DFT results

crystal; symmetry; method; result
TiTaBi; P4/nmm; r2SCAN+rVV10; "occupation n_6p per Bi atom 3.4; centre of gravity of the occupied Bi 6p states with respect to the Fermi energy -2.66 eV"
Rb3CeTb3Se8; R-3m; r2SCAN+rVV10; energy separation ΔE to the next valence band 0.00 eV
manganese(IV) carbonate (Mn(CO3)2); P21/c; r2SCAN+U; "hole effective mass at 9° from the c axis 1.9 m0; m*_h,b 5.1 m0; m_h at 9° to the (100) plane normal 11 m0"
TlCu2SnF8; P-1; HSE06; calculated electronic band gap 0.5 eV